DFT results

- orthorhombic IrGe(101)/orthorhombic scandium monosilicide (010) stack: r2SCAN+rVV10 work of separation 2.95 J/m², shortest distance across 2.31 Å, contact potential 2.35 eV
- rhombohedral barium hexafluorogermanate (01-12)/orthorhombic beryllium silicon nitride (010) stack: r2SCAN+rVV10 work of separation 0.812 J/m², shortest distance across 1.76 Å, interface dipole -1.36 eV
- body-centered cubic niobium(110)/antifluorite sodium oxide (110) stack, coincidence cell 3: r2SCAN+rVV10 (remark: this method failed a lab check: work of separation) work of separation 1.63 J/m²
- body-centered cubic niobium(111)/cubic iridium(111) stack: r2SCAN+rVV10 work of separation 5.06 J/m², shortest distance across 2.56 Å, contact potential -1.73 eV
- Ni(111) on TiO2(101) (rutile structure): r2SCAN+rVV10 (remark: this method failed a lab check: a work of adhesion's change between two substrates) work of separation 1.41 J/m², work of adhesion (at most twice the metal's surface energy) 1.41 J/m², contact angle 115 degrees [measured: Ni on TiO2: work of adhesion 1.76 J/m² (liquid metal, sessile drop)]
- tetragonal ditungsten boride (001)/tetragonal dimolybdenum boride (001) stack: r2SCAN+rVV10 work of separation 7.11 J/m², shortest distance across 2.16 Å, contact potential 0.000791 eV
- F-43m InP(111)A on Pnma PbBr2(001), fit 2: r2SCAN+rVV10 work of separation 0.482 J/m², shortest distance across 2.70 Å, interface dipole -0.578 eV
- titanium disilicide (001) (Fddd)/tetragonal PrSF(001) stack: r2SCAN+rVV10 (remark: this method failed a lab check: work of separation) work of separation 1.18 J/m²
- CuAu-I-type platinum manganese (110)/α-Li3N(10-10) stack: r2SCAN+rVV10 (remark: this method failed a lab check: work of separation) work of separation 2.08 J/m²
- orthorhombic AlInN2(010) [wurtzite (10-10)]/hexagonal indium nitride (11-20) stack, coincidence cell 2: r2SCAN+rVV10 work of separation 1.74 J/m², shortest distance across 1.56 Å, interface dipole -0.325 eV
- face-centered cubic aluminum(111)/rhombohedral aluminum fluoride (01-12) stack, coincidence cell 4: r2SCAN+rVV10 (remark: this method failed a lab check: work of separation) work of separation 0.416 J/m²
- rhombohedral trinickel diselenide (01-12)/orthorhombic scandium(III) telluride (001) stack: r2SCAN+rVV10 (remark: this method failed a lab check: work of separation) work of separation 0.991 J/m²